Computed values

AgIn5S4Se4 [P-42m] was studied in HISS, where its computed max. energy gap near EF equals 1.566 eV and its computed HOMO-LUMO gap equals 1.566 eV. Within r2SCAN+SOC, the La_Sc defect in Sc2AsS [R-3m] (1 in 14) is found to have a substitution energy of 0.19 eV. The I_Se defect in Sc4As3Se [Cmmm] (1 in 4) was studied in PBEsol, where its electronic density of states near the Fermi level (within about 0.4 eV) equals 0.309 states/eV per atom. Within r2SCAN+D3(BJ), the Va_Te (q = 0) defect (next to 3 Ga) in InGa2TeSe2 [P1] (36-atom cell, from the pure elements) is found to have an energy of formation of 2.35 eV. Ca3PdNi [P21/m] was studied in PBEsol, where its electronic density of states near the Fermi level (within about 0.2 eV) equals 0.517 states/eV per atom. A (11-20)-oriented surface of Cd3ZnS3Te [P3m1] (8.3 Å film) was studied in HSE06, where its VBM depth below vacuum equals 6.07 eV. Within SOGGA, a (10-11)-oriented surface of Cu7Al6 [R-3m] (4.1 Å film) is found to have a work function of 4.40 eV. Within WC, a (101)-oriented surface of Ni8P [I4/mmm] (9.4 Å film) is found to have a magnetic moment per atom of 0.31 μ_B/atom. Within HSEsol, a 2D sheet of H3OBr [R3m] (3 layers) is found to have an electron effective mass of 0.48 mₑ. Within r2SCAN+SOC, BaInP [Pnma] is found to have a computed band gap of 0.00 eV. Within r2SCAN, Ba2Zr3O8 [C2/m] is found to have a mass density of 5.183 g/cc, an average nearest-neighbor distance ⟨dNN⟩ of 2.163 Å, an a-axis length of 12.54 Å, a lattice parameter b of 6.633 Å, a length of lattice vector c of 5.566 Å and an angle between the a and c axes of the conventional cell of 110.6 °. The (110) surface of Hf2Nb2CN3 [P2/m] (5.3 Å film) was studied in HISS (remark: doubtful), where its work function equals 3.72 eV.